formula & symmetry & case & functional & E$_{vac}$ − E$_{CBM}$ [eV] \\
\hline
rhombohedral Ge$_{5}$S$_{2}$Se$_{2}$Te(11$\bar{2}$0) & R3m, no. 160 & 3.9 Å film & r²SCAN & 3.90 \\